{"compound": "CH₃C(C)CH₃(a) → CH₃C(C)CH₂(a) + H(a) on the Mo(110) facet", "method": "RPBE//rev-vdW-DF2", "transition-state energy relative to the adsorbed reactant [eV]": 0.57}
{"compound": "surface reaction CH₂C(O)CHCO_ads → CH₂C(CH)O_ads + CO_ads over Ru(0001)", "method": "RPBE//rev-vdW-DF2", "transition-state energy relative to the adsorbed reactant [eV]": 0.76}